## tetragonal Mn-Fe-Co compound MnFeCo (I4mm), strained +2.25% in shear between [100] and [001]
PBE results
remark: doubtful
average nearest-neighbor distance: 2.453 Å
shortest Fe nearest-neighbour distance: 2.464 Å
longest Fe–X distance (X = first-shell neighbor): 2.532 Å